Calculated properties

With LAK on r2SCAN geometries, we obtain for a Ga atom (bonded to 3 O; to 4 O without the defect; 1.84 Å from the defect) at an O vacancy (charge 0; the missing O was bonded to 2 Ga and 1 Zn; nearest metals Zn at 1.5 Å, Ga at 1.6 Å, Ga at 1.8 Å, Ga at 3.1 Å and Ga at 3.3 Å) in amorphous Ga-Zn oxide (Ga:Zn = 2:1) (remark: such values missed their lab check; a learned potential made the glass) a ⁷¹Ga quadrupolar coupling constant C_Q of 21.3 MHz. Calculations on the bond-breaking step N2O* → NO* + N* on chlorine-precovered molybdenum (110), 8.9 Cl nm⁻² (cell cross-section 1.12 nm^2) with harmonic transition-state theory on optB88-vdW//rev-vdW-DF2 (remark: the same calculation in rev-vdW-DF2 missed its lab check on clean surfaces' barriers; the layer rearranges into a higher form than its reference, and a lower one may exist; an adsorbed state may be short-lived) yield a 200 °C forward rate constant, log10(k/s⁻¹) of 9.3, a 300 °C forward rate constant, log10(k/s⁻¹) of 10.0 and a 400 °C forward rate constant, log10(k/s⁻¹) of 10.5.